DFT results

Q: What does rigid-ion Morse (force field) give for BaAl2ZrO6 (space group Imm2) (remark: without LO-TO splitting)?
A: The highest-frequency Γ mode without LO–TO splitting is 857 cm⁻¹.

Task: estimate the GGA-PBE result for B2NP (space group R3m, rhombohedral) (remark: without LO-TO splitting).
Answer: highest-frequency Γ mode without LO–TO splitting 971 cm⁻¹